Formula, Space group, System, Functional, Remark, Result
oxygen vacancy in amorphous InGaZnO4 (cooling rate 3 K/ps), -, 168-atom sample no. 8, DD-PBE0 + transition-state theory with r²SCAN prefactors, a learned potential made the glass; not checked against measurements; corrected for the glass's own relaxation, "effective activation energy of defect diffusion, charge state +2, 100 to 400 °C 1.62 eV; log D0 (base 10, D0 in cm²/s) from the Arrhenius relation D = D0 exp(-Ea/kT), q = +2, 100 to 400 °C -1.6"
Si, Fd-3m, "under a constant hydrostatic tension of 2 GPa, in shear on (111) along [11-2], other stresses relaxed, stress and strain counted from the hydrostatic state", r²SCAN, -, Si–Si distance for the most elongated Si–Si neighbor pair under 0% shear strain 2.373 Å; Si–Si distance for the most elongated Si–Si neighbor pair under 1.4% shear strain 2.373 Å; Si–Si distance for the most elongated Si–Si neighbor pair under 3.5% shear strain 2.374 Å; Si–Si distance for the most elongated Si–Si neighbor pair under 7% shear strain 2.377 Å; Si–Si distance for the most elongated Si–Si neighbor pair under 10.5% shear strain 2.383 Å; Si–Si distance for the most elongated Si–Si neighbor pair under 14% shear strain 2.390 Å
CH3C(C)CHCCH2* → CH3C(C)CH* + CH2C* on Ru(0001), -, -, harmonic transition-state theory on r²SCAN+rVV10//rev-vdW-DF2, the same calculation in rev-vdW-DF2 missed its lab check on barriers, log10(kf/s⁻¹) at 200 °C 6.3; log10(kf/s⁻¹) at 300 °C 7.6; log10(kf/s⁻¹) at 400 °C 8.4; base-10 logarithm of the per-site reverse rate constant in s⁻¹ at 300 °C and unit coverages 4.4
amorphous SiO2 surface with an OH density of 4.1 nm⁻², -, "reaction O-H* + Ru(EtCp)2 → O-Ru(EtCp)* + EtCpH (Ru(EtCp)2 = bis(ethylcyclopentadienyl)ruthenium) at a full inhibitor layer of CF3COOH (bound by CF3COOH + OH* → C2O2F3* + H2O; 3.4 per nm²), less one molecule per cell,, 1.45 nm² cell", r²SCAN+rVV10, not checked against measurements; one patch of a glass that a learned potential made; the separated products may be too high; the slab has a lower form, "overall reaction energy, separated reactants to separated products 2.09 eV"
vitreous HfO2, -, "one Ne atom, at one cell's lowest site, centred 1.71 Å from the nearest atom of the undisturbed glass, closest contact Ne to O 2.43 Å, at rest", r²SCAN+rVV10, a learned potential made the glass; bonds of the glass change, net atomic charge on Ne (Bader) -0.06 e; maximum displacement d_max of any glass atom 0.84 Å; deformation energy of the glass 0.53 eV
pyridine adsorbed on bare RuAl(110), -, "coverage 1.00 per nm², intact", r²SCAN+rVV10, -, "largest C-C bond length change, adsorbed minus free molecule 0.083 Å; largest change in C-H bond length on adsorption 0.047 Å"